DFT results

According to r2SCAN+D3(BJ), P incorporated on the S sublattice (PS) (site 2 of 4) in WMoS2Se2 (space group Pm, No. 6) (25% P-doped) has an a of 5.617 Å, a lattice constant b of 3.247 Å, a unit-cell edge length c of 12.60 Å, a doped-site bond distance d_avg, averaged over the 3 nearest neighbours of 2.402 Å and a relative change in mean atomic volume of -0.440 %.